{"formula": "orthorhombic BaIrSi", "sg": "No. 64", "xc": "PBEsol", "E_form [eV atom⁻¹]": -0.70}
{"formula": "trigonal MgTi4C3N2", "sg": "No. 156", "xc": "r2SCAN", "E_form [eV atom⁻¹]": -1.12}
{"formula": "orthorhombic CsPt2Ge2", "sg": "No. 69", "xc": "r2SCAN", "E_form [eV atom⁻¹]": -0.51}
{"formula": "tetragonal KPtVS4", "sg": "No. 136", "xc": "r2SCAN+rVV10", "E_form [eV atom⁻¹]": -0.98}